Computed values

Q: What does r2SCAN+rVV10 give for Ti_W with adjacent adsorbed H in monolayer 2H-WS₂ without substrate (remark: the same atoms are lower as another defect; such values missed their lab check)?
A: The transition level above valence band (0/-1) is 0.74 eV, the transition level below conduction band (0/-1) is 1.23 eV and the transition level relative to the vacuum level (0/-1) is -5.21 eV.

Task: estimate the DD-RSH-CAM + a hydrogenic model with r2SCAN's band mass result for Sb on Zn's site in wurtzite ZnO (P63mc) (remark: the host's gap may be too wide).
Answer: transition level above valence band (+1/0) 3.91 eV and transition level below conduction band (+1/0) 0.03 eV

Q: What does DFT (r2SCAN) give for Cᵢ-S(Si) in diamond cubic silicon (M_tot = 1 μ_B at q = +1, M_tot = 0 μ_B at q = 0) (remark: the same atoms are lower as another defect; one charge would lose its carrier to a band; this method missed its lab check)?
A: The transition level above valence band (+1/0) is -0.02 eV and the transition level below conduction band (+1/0) is 0.79 eV.

Q: What does DFT (r2SCAN) give for interstitial Au in wurtzite GaN (P63mc) (in its lowest form at each charge) (remark: one charge would lose its carrier to a band; not checked against measurements)?
A: The transition level above valence band (+1/0) is 2.50 eV, the pressure coefficient of the transition level's height above the valence band (+1/0) is 9 meV/GPa and the pressure coefficient of the transition level's depth below the conduction band (+1/0) is 26 meV/GPa.

Q: What does r2SCAN+rVV10 with spin–orbit coupling give for platinum adatom on free-standing single-layer phosphorene (remark: such values missed their lab check)?
A: The transition level above valence band (0/-1) is 1.51 eV, the transition level below conduction band (0/-1) is -0.48 eV and the transition level relative to the vacuum level (0/-1) is -3.69 eV.

Q: What does r2SCAN+rVV10 give for Mo interstitial inside the layer of free-standing monolayer 2H-MoTe₂ (remark: such values missed their lab check)?
A: The transition level above valence band (+2/+1) is -0.37 eV, the transition level below conduction band (+2/+1) is 1.54 eV, the transition level relative to the vacuum level (+2/+1) is -5.44 eV, the transition level above valence band (+1/0) is 0.26 eV, the transition level below conduction band (+1/0) is 0.92 eV and the transition level relative to the vacuum level (+1/0) is -4.82 eV.

Q: What does DD-r2SCAN give for interstitial C in wurtzite AlN (P63mc) (net spin 0 μB at charge +2 and 1 μB at charge +1, in a metastable form at charge +2)?
A: The transition level above valence band (+2/+1) is 2.52 eV and the transition level below conduction band (+2/+1) is 4.12 eV.

Q: What does G₀W₀@r2SCAN + r2SCAN relaxation energies give for the Alᵢ defect in zinc-blende boron nitride (remark: a lower state may be missing; the guest may have taken a host atom's site; not converged with the cell's size; the host's gap may be too narrow; not checked against measurements)?
A: The transition level above valence band (0/-1) is 5.24 eV.

Q: What does DD-r2SCAN give for the Fᵢ defect in monoclinic hafnium oxide (spin magnetic moments of 2 and 1 μB in charge states +1 and 0, respectively, metastable in charge state +1) (remark: the same atoms are lower as another defect; the host itself traps this carrier about as well)?
A: The transition level above valence band (+1/0) is 0.80 eV and the transition level below conduction band (+1/0) is 5.78 eV.

Q: What does hybrid DFT (HSE06) give for the Moᵢ defect in β-gallium oxide (remark: a lower state may be missing; less sure for a partly filled d or f shell; an unsure finite-size correction; the host's gap may be too narrow; this method missed its lab check)?
A: The transition level above valence band (+6/+5) is 0.80 eV and the transition level below conduction band (+6/+5) is 3.42 eV.

Q: What does dielectric-dependent range-separated hybrid r2SCAN give for Cl substituting for S in free-standing monolayer 1T-SnS₂ (remark: a shallow level, mostly set by the cell's size; depends on the cell's size; such values missed their lab check)?
A: The transition level above valence band (+1/0) is 2.69 eV, the transition level below conduction band (+1/0) is 0.90 eV and the transition level relative to the vacuum level (+1/0) is -5.34 eV.

Task: estimate the DD-RSH-CAM result for the Be(In) defect in rhombohedral indium gallium zinc oxide (R3m) (remark: the host's gap may be too wide; this method missed its lab check).
Answer: transition level above valence band (+1/-1) 2.23 eV and transition level below conduction band (+1/-1) 2.23 eV

Task: estimate the hybrid DFT (HSE06) result for the Mnᵢ defect in anatase titanium dioxide (remark: a lower state may be missing; less sure for a partly filled d or f shell; the host's gap is unsure; this method missed its lab check).
Answer: transition level above valence band (+4/+3) 1.41 eV and transition level below conduction band (+4/+3) 2.27 eV

Task: estimate the hybrid DFT (HSE06) result for interstitial F in trigonal Te (P3121) (remark: an unsure finite-size correction; a lower state may be missing; spin-orbit coupling matters here, and is left out; this method missed its lab check).
Answer: transition level above valence band (+1/-1) 0.37 eV and transition level below conduction band (+1/-1) 0.35 eV

Task: estimate the HSE06 on r2SCAN geometries result for Sb_i in amorphous SiO₂ (lowest-energy site per supercell, averaged over supercells) (remark: not checked against measurements; a learned potential made the glass).
Answer: transition level above valence band (+3/+2) 1.39 eV, transition level above valence band (+2/+1) 2.21 eV, transition level above valence band (+1/0) 3.56 eV and transition level above valence band (0/-1) 5.98 eV

Q: What does r2SCAN with HSE06 band edges give for the C(Zr) defect in m-zirconia (remark: a charge may not be stable; the host's gap may be too narrow)?
A: The transition level above valence band (-1/-2) is 4.51 eV and the transition level below conduction band (-1/-2) is 0.69 eV.

Q: What does DD-RSH-CAM give for the Y(Ti) defect in tetragonal barium titanate (remark: the perfect host is probably unstable at 0 K; this method missed its lab check)?
A: The transition level above valence band (0/-1) is 1.02 eV and the transition level below conduction band (0/-1) is 3.33 eV.

Q: What does DFT (r2SCAN) give for O on N's site next to a vacancy of N in Si2N2O (Cmc21) (in its lowest form at each charge) (remark: not checked against measurements)?
A: The transition level above valence band (0/-1) is 4.50 eV, the pressure coefficient of the transition level's height above the valence band (0/-1) is 43 meV/GPa and the pressure coefficient of the transition level's depth below the conduction band (0/-1) is 23 meV/GPa.

Q: What does hybrid DFT (HSE06) give for P(Si)-F(C) in 4H-silicon carbide (charge-state-specific ground-state geometry) (remark: not checked against measurements)?
A: The transition level above valence band (+2/+1) is 2.02 eV, the pressure coefficient of the transition level's height above the valence band (+2/+1) is 11 meV/GPa and the pressure coefficient of the transition level's depth below the conduction band (+2/+1) is -9 meV/GPa.

Q: What does hybrid DFT (HSE06) give for the Cl(S) defect in molybdenite (molybdenum disulfide) (P6₃/mmc) (remark: this method missed its lab check)?
A: The transition level above valence band (+1/0) is 0.83 eV and the transition level below conduction band (+1/0) is 0.62 eV.

Q: What does DD-RSH-CAM give for C on Zr's site in HfZrO4 (Cmmm) (remark: the carriers may be the host's own; a charge may not be stable)?
A: The transition level above valence band (+4/+1) is 1.71 eV and the transition level below conduction band (+4/+1) is 4.74 eV.

Q: What does G₀W₀@r2SCAN + r2SCAN relaxation energies give for the Pᵢ defect in C-type dysprosium oxide (remark: a lower state may be missing; the host's gap may be too narrow; a doubtful quasiparticle; not converged with the cell's size; not checked against measurements; 4f levels left out)?
A: The transition level above valence band (+1/-1) is 3.92 eV.

Task: estimate the DD-RSH-CAM result for the Y(Hf) defect in zircon-type hafnium silicate (remark: a lower state may be missing; a charge may not be stable; this method missed its lab check).
Answer: transition level above valence band (0/-1) 1.50 eV and transition level below conduction band (0/-1) 7.37 eV

Task: estimate the r2SCAN with HSE06 band edges result for the Ta(Y) defect in rhombohedral yttrium oxyfluoride (remark: spin-orbit coupling matters here, and is left out; less sure for a partly filled d or f shell; the carriers may be the host's own; a charge may not be stable; the host's gap may be too narrow).
Answer: transition level above valence band (0/-2) 6.04 eV, transition level below conduction band (0/-2) 0.60 eV, transition level above valence band (-2/-3) 6.21 eV and transition level below conduction band (-2/-3) 0.43 eV

Task: estimate the hybrid DFT (HSE06) result for the Fe(Zn) defect in cubic zinc selenide (remark: less sure for a partly filled d or f shell; the host's gap may be too narrow; this method missed its lab check).
Answer: transition level above valence band (+1/0) 0.31 eV and transition level below conduction band (+1/0) 2.12 eV
When ZnSe (F-43m) is measured, the defect level above the valence band is 1.1 eV (for Fe, donor (0/+), substitutional on cation site) and the defect level above the valence band is 1.25 eV (for Fe, single donor (0/+)).

Q: What does r2SCAN+rVV10 with spin–orbit coupling give for In substituting for Bi in free-standing monolayer BiOCl (remark: one charge is never the lowest in HSE06 (negative U); such values missed their lab check)?
A: The transition level above valence band (0/-1) is 3.04 eV, the transition level below conduction band (0/-1) is -0.19 eV, the transition level relative to the vacuum level (0/-1) is -4.70 eV, the transition level above valence band (-1/-2) is 2.84 eV, the transition level below conduction band (-1/-2) is 0.01 eV and the transition level relative to the vacuum level (-1/-2) is -4.90 eV.

Task: estimate the DD-PBE0 on r2SCAN geometries result for interstitial Na in a-C:H (36 at.% H) (lowest-energy site per supercell, averaged over supercells) (remark: not checked against measurements; the glass is a bond-switching model).
Answer: transition level above valence band (+1/0) 2.52 eV

Task: estimate the hybrid DFT (HSE06) result for the Te(O) defect in α-quartz silica (P3₂21) (M_tot = 1 μ_B at q = +3, M_tot = 2 μ_B at q = +2) (remark: it has rearranged away from the named sites; an unsure charge correction).
Answer: transition level above valence band (+3/+2) 0.63 eV and transition level below conduction band (+3/+2) 7.20 eV

Task: estimate the r2SCAN with HSE06 band edges result for interstitial O in CuAu-ordered GaAlAs2 (P-4m2) (an ordered alloy) (remark: a lower state may be missing).
Answer: transition level above valence band (0/-2) 1.10 eV and transition level below conduction band (0/-2) 0.75 eV

Q: What does r2SCAN+rVV10 with HSE06 band edges give for interstitial N in alpha-GeSe (Pnma) (remark: a charge may not be stable; a lower state may be missing)?
A: The transition level above valence band (-1/-3) is 1.17 eV and the transition level below conduction band (-1/-3) is 0.19 eV.

Q: What does r2SCAN+rVV10 with HSE06 band edges + a hydrogenic model with r2SCAN's band mass give for the Mg(As) defect in alpha-arsenic telluride (C2/m) (4i Wyckoff site, 6 Te neighbours, mean distance 2.88 Å) (remark: spin-orbit coupling matters here, and is left out; this method missed its lab check)?
A: The transition level above valence band (0/-1) is 0.00 eV and the transition level below conduction band (0/-1) is 0.76 eV.

Q: What does DD-RSH-CAM give for Zr on Al's site in AlSb (F-43m) (remark: spin-orbit coupling matters here, and is left out; less sure for a partly filled d or f shell; a charge may not be stable; this method missed its lab check)?
A: The transition level above valence band (-1/-2) is 1.77 eV and the transition level below conduction band (-1/-2) is 0.02 eV.